crystal	system	functional	remark	isotropic ¹⁷O hyperfine coupling [MHz]	principal ¹⁷O hyperfine value (smallest in size) [MHz]	principal ¹⁷O hyperfine value (middle in size) [MHz]	principal ¹⁷O hyperfine value (largest in size) [MHz]
amorphous In-Zn-O with In:Zn = 2:1	O atom (neighbours In at 2.07 Å (which has 3 O), Zn at 2.20 Å (4 O), In at 2.21 Å (6 O), In at 2.21 Å (6 O); 3.89 Å from the defect) at an O vacancy holding one H (charge 0; as H on metal; the missing O was bonded to 3 In; nearest metals In at 2.1 Å, In at 2.2 Å, In at 2.8 Å, In at 2.9 Å and In at 3.5 Å)	r²SCAN	not checked against measurements; a learned potential made the glass; the structure isn't a minimum in HSE06; this form is never the stable one in HSE06	-44.4	-29.1	-29.5	-74.7
amorphous In-Ga oxide (In:Ga = 1:2)	O atom (neighbours Ga at 1.83 Å (which has 3 O), Ga at 1.85 Å (4 O), Ga at 2.19 Å (4 O); 1.78 Å from the defect) at an O vacancy holding one H (charge 0; as H on metal; the missing O was bonded to 3 Ga; nearest metals Ga at 1.6 Å, Ga at 2.2 Å, Ga at 2.6 Å, Ga at 2.8 Å and Ga at 3.1 Å)	LAK on r2SCAN geometries	not checked against measurements; a learned potential made the glass; this form is never the stable one in HSE06	-55.8	-39.7	-40.1	-87.5